DFT results

CaAu5Si2 in Immm | HSE06 (remark: doubtful: it includes the strain energy of another functional's geometry) | enthalpy of formation: -0.29 eV per atom
Zr2VS4Te2 in Cm | rev-vdW-DF2 | enthalpy of formation: -1.16 eV per atom
NbSiC2 in R3m | RPA@r²SCAN | enthalpy of formation: 0.12 eV per atom
In2CoNiBi2 in R3m | BEEF-vdW | enthalpy of formation: 0.09 eV per atom
CdHgZn3Se5 in R3m | HSE06 (remark: doubtful: it includes the strain energy of another functional's geometry) | enthalpy of formation: -0.71 eV per atom
Ruddlesden-Popper distrontium stannate in I4/mmm | HSE06 | enthalpy of formation: -2.47 eV per atom
BaScTe2F in P4/mmm | RPA@r²SCAN | enthalpy of formation: -2.34 eV per atom
YScCSe in P63mc | r²SCAN | enthalpy of formation: -1.41 eV per atom
Ti5Zn2 in C2/m | r²SCAN | enthalpy of formation: -0.09 eV per atom
GaAl2BP4 in Imm2 | PET-OMat-S (machine-learned potential) | enthalpy of formation: -0.05 eV per atom
La2NiCuGe4 in Amm2 | mBEEF (remark: doubtful: it includes the strain energy of another functional's geometry) | enthalpy of formation: -0.76 eV per atom
CuAg2NbS3Te in Cc | GGA-PBEsol | enthalpy of formation: -0.46 eV per atom
Pd3Ni3Ag2AuIn6 in R3 | PET-OMat-S (machine-learned potential) | enthalpy of formation: -0.23 eV per atom
Lu2SnO in P4/nmm | HSE06 (remark: doubtful: it includes the strain energy of another functional's geometry) | enthalpy of formation: -1.92 eV per atom
CuS2TaO7 in Cmcm | MACE-MPA-0+D3(BJ) (machine-learned potential) | enthalpy of formation: -1.67 eV per atom
Sm6TaO12 in R-3 | SevenNet-l3i5 (machine-learned potential) | enthalpy of formation: -3.29 eV per atom
Co3C (tricobalt carbide) in R-3c | RPA@PBEsol (remark: doubtful: it includes the strain energy of another functional's geometry) | enthalpy of formation: 0.23 eV per atom [lab value: Co3C (Pnma): formation enthalpy = 0.042781 eV/atom (298 K)]
Pb5ZnSTe5 in P3m1 | r²SCAN | enthalpy of formation: -0.37 eV per atom
AuSbO2 in R-3m | r²SCAN (remark: doubtful) | enthalpy of formation: 0.00 eV per atom
PtFe15 in Pm-3m | MACE-MPA-0 (machine-learned potential) | enthalpy of formation: -0.01 eV per atom
KHSeO3 (potassium biselenite) in P-1 | MACE-MPA-0 (machine-learned potential) | enthalpy of formation: -1.36 eV per atom [lab value: KHSeO3 (phase not stated): formation enthalpy = -773.49 kJ/mol (polycrystal, 298.15 K, solution calorimetry)]
Zr4Rh4Sb3As in P-43m | SevenNet-l3i5 (machine-learned potential) | enthalpy of formation: -0.96 eV per atom
YTiNO2 in I212121 | r²SCAN | enthalpy of formation: -3.02 eV per atom
Pt3Mg7 in Im-3m | OFR2 (remark: doubtful: it includes the strain energy of another functional's geometry) | enthalpy of formation: -0.57 eV per atom